Computed values

The (100) surface of Ba2Ca2SbBiS (I4mm) (13.0 Å film) was studied in DFT-r2SCAN, where its average distance from each atom to its closest neighbor equals 3.003 Å, its geometric slab thickness excluding atomic radii equals 11.06 Å and its minimum atomic pair distance r_min equals 2.634 Å.